With DFT (r2SCAN), we obtain for P4O10 (space group I-43m) (no spin) a calculated E_gap of 6.64 eV. Experiment gives P4O10 (amorphous) an optical gap of 8.6 eV (UV absorption edge).
Calculations on ZnInAsSe (space group R3m) with HSE06 with spin-orbit coupling yield a calculated E_gap of 0.89 eV.
With an optimally tuned hybrid with spin-orbit coupling, we obtain for SrCu2GeS4 (space group I-42m) a calculated E_gap of 2.30 eV. Experiment gives SrCu2GeS4 (trigonal) a band gap of 2.8 eV.
With G0W0 with spin-orbit coupling, we obtain for CdGeP2 chalcopyrite a calculated E_gap of 1.65 eV. Experiment gives CdGeP2 (I-42d) a band gap of 1.72 eV (chalcopyrite).
With DFT (r2SCAN), we obtain for ScMnPt2 (space group P4/mmm) a calculated E_gap of 0.00 eV.
Calculations on SrGa2O4 (space group P2_1) with DFT (r2SCAN) yield a calculated E_gap of 3.72 eV. When SrGa2O4 (phase not stated) is measured, the optical gap is 4.7 eV (optical absorption).
With DFT (PBEsol), we obtain for La3Ni2Si2N3 (space group I4/mmm) a calculated E_gap of 0.00 eV.
With hybrid DFT (HSE06), we obtain for YMoN3 (space group C2/c) a calculated E_gap of 2.98 eV.
Calculations on Ti4Cr2Ge5 (space group Ibam) with DFT (r2SCAN) yield a calculated E_gap of 0.00 eV.
Calculations on RbSbSe2 (space group P-1) with DD-r2SCANH with spin-orbit coupling yield a calculated E_gap of 2.62 eV.
Calculations on pyrite-type MgSe2 with DD-r2SCANH with spin-orbit coupling yield a calculated E_gap of 2.98 eV.
Calculations on RuBe4Cd3Sn8P16 (space group P1) with r2SCANh yield a calculated E_gap of 0.61 eV.